Crystal	Functional	Remark	Result
I4/m Ti5Te4(110) on R-3m Bi2Se3(0001)	r2SCAN+rVV10	this method failed a lab check: work of separation	work per unit area to separate the interface into two free surfaces 0.49 J m-2
trigonal BaZnO2(10-10)/trigonal CuScS2(11-20) stack	r2SCAN+rVV10	-	work per unit area to separate the interface into two free surfaces 2.15 J m-2; shortest interatomic distance across the interface 1.91 angstrom; interface dipole -0.80 eV
CdF2(110)–CuAu(101) interface	r2SCAN+rVV10	this method failed a lab check: a work of adhesion's change between two substrates	reversible work per unit area to separate the interface into two free surfaces 0.96 J m-2; Wad (capped at 2γ_metal) 0.96 J m-2; Young–Dupré contact angle 109 °
R-3c LaAlO3(0001) on R-3m MgAl2Se4(0001)	r2SCAN+rVV10	-	work per unit area to separate the interface into two free surfaces 0.29 J m-2; shortest interatomic distance across the interface 3.17 angstrom; interface dipole -0.14 eV
tetragonal ThOS(001)/rhombohedral CdCl2(0001) stack	r2SCAN+rVV10	-	work per unit area to separate the interface into two free surfaces 0.21 J m-2; shortest interatomic distance across the interface 3.47 angstrom; interface dipole 0.21 eV
tetragonal TiGa3(001)/cubic VH2(111) stack	r2SCAN+rVV10	-	work per unit area to separate the interface into two free surfaces 2.62 J m-2; shortest interatomic distance across the interface 1.88 angstrom; ΔΦ (TiGa3 relative to VH2) -0.15 eV
trigonal HfSe2(0001)/rhombohedral RbNdS2(10-14) stack	r2SCAN+rVV10	-	work per unit area to separate the interface into two free surfaces 0.29 J m-2; shortest interatomic distance across the interface 3.41 angstrom; interface dipole 0.41 eV
P-3m1 Ge2Sb2Te5(0001) on Cmcm DyCl3(010)	r2SCAN+rVV10	-	work per unit area to separate the interface into two free surfaces 0.20 J m-2; shortest interatomic distance across the interface 3.74 angstrom; interface dipole 0.07 eV
Fd-3m La2Hf2O7(110) on R-3m SnSb2Te4(0001)	r2SCAN+rVV10	-	work per unit area to separate the interface into two free surfaces 0.27 J m-2; shortest interatomic distance across the interface 3.19 angstrom; interface dipole -0.02 eV
Pm-3m ThTe(110) on R-3m Sb2Te3(0001)	r2SCAN+rVV10	this method failed a lab check: work of separation	work per unit area to separate the interface into two free surfaces 0.97 J m-2
Fd-3m Si(110) on Pnma LaCrO3(001)	r2SCAN+rVV10	-	work per unit area to separate the interface into two free surfaces 2.10 J m-2; shortest interatomic distance across the interface 1.72 angstrom; interface dipole 1.42 eV
rhombohedral Bi2Se3(0001)/tetragonal PdSe(110) stack	r2SCAN+rVV10	-	work per unit area to separate the interface into two free surfaces 0.18 J m-2; shortest interatomic distance across the interface 3.03 angstrom; interface dipole -0.16 eV
cubic AgBr(100)/tetragonal BaHfN2(001) stack	r2SCAN+rVV10	-	work per unit area to separate the interface into two free surfaces 1.20 J m-2; shortest interatomic distance across the interface 2.26 angstrom; interface dipole 4.13 eV
Pm-3n Mo3Si(110) on Ia-3 Lu2O3(110)	r2SCAN+rVV10	this method failed a lab check: work of separation	work per unit area to separate the interface into two free surfaces 2.33 J m-2
tetragonal GeO2(110)/tetragonal Ba2HfS4(110) stack	r2SCAN+rVV10	-	work per unit area to separate the interface into two free surfaces 1.06 J m-2; shortest interatomic distance across the interface 2.23 angstrom; interface dipole 0.36 eV
orthorhombic CuSbS2(001)/tetragonal ZrO2(101) stack	r2SCAN+rVV10	-	work per unit area to separate the interface into two free surfaces 0.75 J m-2; shortest interatomic distance across the interface 2.02 angstrom; interface dipole 1.07 eV
hexagonal NaO(10-10)/half-Heusler LiZnN(110) stack	r2SCAN+rVV10	-	work per unit area to separate the interface into two free surfaces 1.34 J m-2; shortest interatomic distance across the interface 1.86 angstrom; interface dipole -1.16 eV
rhombohedral BaTiO3(11-20)/cubic BeS(110) stack	r2SCAN+rVV10	-	work per unit area to separate the interface into two free surfaces 1.23 J m-2; shortest interatomic distance across the interface 1.57 angstrom; interface dipole -2.06 eV
tetragonal TiH2(101)/413 MAX phase AlTi4N3(0001) stack	r2SCAN+rVV10	-	work per unit area to separate the interface into two free surfaces 3.62 J m-2; shortest interatomic distance across the interface 1.87 angstrom; ΔΦ (TiH2 relative to AlTi4N3) -0.71 eV
rhombohedral Ba2NF(0001)/β-Zr2N2S(0001) stack	r2SCAN+rVV10	-	work per unit area to separate the interface into two free surfaces 0.89 J m-2; shortest interatomic distance across the interface 2.08 angstrom; interface dipole -2.00 eV
C40 NbGe2(0001)/hexagonal MoC(11-20) stack	r2SCAN+rVV10	-	work per unit area to separate the interface into two free surfaces 3.64 J m-2; shortest interatomic distance across the interface 2.28 angstrom; ΔΦ (NbGe2 relative to MoC) 0.16 eV
cubic InAs(110)/cubic Cu3VS4(110) stack	r2SCAN+rVV10	-	work per unit area to separate the interface into two free surfaces 0.72 J m-2; shortest interatomic distance across the interface 2.29 angstrom; interface dipole -0.72 eV
corundum-structured In2O3(0001)–Cu(111) interface	r2SCAN+rVV10	this method failed a lab check: a work of adhesion's change between two substrates	reversible work per unit area to separate the interface into two free surfaces 1.33 J m-2; Wad (capped at 2γ_metal) 1.33 J m-2; Young–Dupré contact angle 106 °
rutile CoF2(100)/half-Heusler YPtSb(110) stack	r2SCAN+rVV10	-	work per unit area to separate the interface into two free surfaces 1.75 J m-2; shortest interatomic distance across the interface 2.16 angstrom; interface dipole 1.04 eV